First-principles data

amorphous InGaZnO4 of low density (5.24 g/cm³), O atom (bonded to 1 In, 1 Ga and 1 Zn; 2.90 Å from the defect) at interstitial H (charge +1; as a hydroxyl; nearest metals Zn at 2.6 Å, In at 2.6 Å, In at 2.7 Å, Zn at 2.9 Å and Zn at 3.1 Å); LAK on r2SCAN geometries (remark: such values missed their lab check; a learned potential made the glass); ¹⁷O quadrupolar coupling constant C_Q: 4.69 MHz
amorphous SiO2 with 4.1 OH per nm², tetrakis(dimethylamido)zirconium adsorbed on a full inhibitor layer of (dimethylamino)trimethylsilane (bound by SiMe3(NMe2) + H* → SiC3H9* + C2H7N; 2.8 per nm²), less one molecule per cell,, 1.45 nm² cell, gas at 10 Pa; transition-state theory on rev-vdW-DF2//r2SCAN+rVV10 (remark: not checked against measurements; one patch of a glass that a learned potential made; the slab has a lower form; with estimated vibrations); log10(equilibrium coverage) of the molecularly adsorbed species at 250 °C, as a fraction of sites and with reactions neglected: -9.3